Ru3Rh in R-3m
functional: r²SCAN
total magnetic moment per atom: 0.00 μ_B/atom